Computed values

Task: estimate the DFT-r2SCAN result for NiPtAgCuAl4 in Pmm2.
Answer: density of states N(E) averaged over approximately EF ± 0.4 eV 0.287 states/eV per atom and ΔH_mix relative to Pt2AgCuAl4 (Pmm2) and Ni2AgCuAl4 (Pmm2) 12.67 meV per atom

Q: What does DFT-r2SCAN give for a (110) film of Nb2IrPd (about 8 Å thick)?
A: The electron work function is 4.2 eV.

Task: estimate the DFT-r2SCAN result for a neutral Te vacancy in Mn3Si2Te6 in P-31c (44-atom cell, from the pure elements) (remark: not the ground state).
Answer: E_form 1.9 eV

Q: What does r2SCAN+SOC give for Sc6PtSe2 in P-62m (remark: doubtful: it includes the strain energy of another functional's geometry)?
A: The enthalpy of formation is -1.1 eV per atom.